DFT results

Q: What does r2SCAN meta-GGA give for Cu4 Pd4 Pt3 (C2/m)?
A: The occupied Cu d-band center is -2.21 eV.